Computed values

We ran DFT-r2SCAN on an O atom (bonded to 2 In and 1 Ga; 3.28 Å from the defect) at interstitial H (charge +1; as a hydroxyl; nearest metals Ga at 2.5 Å, Zn at 2.5 Å, Zn at 2.5 Å, Zn at 2.6 Å and Ga at 3.0 Å) in amorphous InGaZnO4 (remark: such values missed their lab check; a learned potential made the glass) and found that its ¹⁷O C_Q is 4.99 MHz and its electric field gradient asymmetry parameter is 0.38. When an O atom (bonded to 1 In and 2 Ga; 3.31 Å from the defect) at interstitial H (charge -1; as a hydroxyl; nearest metals Ga at 2.5 Å, Ga at 2.7 Å, In at 2.8 Å, In at 3.0 Å and Ga at 3.2 Å) in amorphous In-Ga-Zn oxide (In:Ga:Zn = 2:3:1) is calculated with HSE06 on r2SCAN geometries (remark: such values missed their lab check; a learned potential made the glass; it may ionize in a larger cell; metals trap two of the electrons, and in HSE06 such forms are almost never as stable as charge +1), the ¹⁷O C_Q is 6.15 MHz. When an O atom (bonded to 3 In and 1 Zn; 3.29 Å from the defect) at an O vacancy (charge +2; the missing O was bonded to 3 In and 1 Zn; nearest metals In at 2.3 Å, In at 2.7 Å, Zn at 2.7 Å, In at 2.8 Å and In at 3.4 Å) in non-crystalline In–Ga–Zn oxide with [In]:[Ga]:[Zn] = 5:1:3 is calculated with LAK on r2SCAN geometries (remark: such values missed their lab check; a learned potential made the glass; includes a lasting rearrangement of the glass), the ¹⁷O C_Q is -1.60 MHz. When an O atom (bonded to 3 In and 1 Zn; 3.72 Å from the defect) at interstitial H (charge +1; as a hydroxyl; nearest metals Zn at 2.4 Å, In at 2.5 Å, In at 2.7 Å, Ga at 3.0 Å and In at 3.0 Å) in non-crystalline In–Ga–Zn oxide with [In]:[Ga]:[Zn] = 3:1:2 is calculated with LAK on r2SCAN geometries (remark: such values missed their lab check; a learned potential made the glass; the sign means little, as η is near 1), the ¹⁷O C_Q is -2.54 MHz. We ran DFT-r2SCAN on an O atom (bonded to 2 Ga and 1 Zn; 3.89 Å from the defect) at an O vacancy holding one H (charge -1; as H on metal; the missing O was bonded to 3 Ga; nearest metals Ga at 1.4 Å, Ga at 1.6 Å, Ga at 2.2 Å, Ga at 3.4 Å and Zn at 3.4 Å) in amorphous Ga-Zn-O with Ga:Zn = 2:1 (remark: such values missed their lab check; a learned potential made the glass; metals trap two of the electrons, and in HSE06 such forms are almost never as stable as charge +1) and found that its ¹⁷O C_Q is 6.03 MHz and its electric field gradient asymmetry parameter is 0.22. When an O atom (bonded to 3 In and 1 Ga at 1.91 to 2.27 Å) in amorphous In-Ga-O with In:Ga = 1:1 (melt-quench model no. 2, without defects) is calculated with HSE06 on r2SCAN geometries (remark: such values missed their lab check; a learned potential made the glass), the ¹⁷O C_Q is -0.91 MHz. We ran HSE06 on r2SCAN geometries on an O atom (bonded to 2 In, 1 Ga and 1 Zn; 2.92 Å from the defect) at interstitial H (charge -1; as H on metal; nearest metals In at 1.7 Å, In at 2.1 Å, In at 3.1 Å, In at 3.5 Å and Ga at 4.0 Å) in non-crystalline In–Ga–Zn oxide with [In]:[Ga]:[Zn] = 3:1:1 (remark: such values missed their lab check; a learned potential made the glass; usually not the lowest form at this charge; includes a lasting rearrangement of the glass) and found that its ¹⁷O C_Q is -2.18 MHz. When an O atom (bonded to 2 In and 1 Ga; 2.65 Å from the defect) at an O vacancy holding two H (charge 0; as two H on metals; the missing O was bonded to 3 In; nearest metals In at 2.0 Å, In at 2.4 Å, In at 2.5 Å, In at 2.6 Å and In at 3.1 Å) in amorphous In-Ga-Zn oxide (In:Ga:Zn = 5:1:6) is calculated with LAK on r2SCAN geometries (remark: such values missed their lab check; a learned potential made the glass; includes a lasting rearrangement of the glass), the ¹⁷O C_Q is 4.60 MHz.